First-principles data

Calculations on C6Cl4S4 (space group P21/c) with GW (G0W0@r²SCAN) yield a calculated smallest valence-to-conduction band gap at the same k-point of 3.122 eV.

Calculations on Co4Ga3Al (space group R-3m) with DFT (r2SCAN) yield a mass density of 8.567 g/cm³, an average nearest-neighbour interatomic distance of 2.447 Å, a lattice parameter a of 4.014 Å, a lattice constant c of 19.66 Å and an average nearest-neighbor distance at the 8-coordinate Al site of 2.460 Å.

Calculations on CdB2O3F2 (space group P31m) with RPA@r²SCAN yield a formation energy of -2.46 eV/atom.

Calculations on Au4SnGeSb2 (space group Imma) (Imma ordered phase, 46% dissimilar pairs) with DFT (r2SCAN) yield a volume of 22.1 Å³ per atom.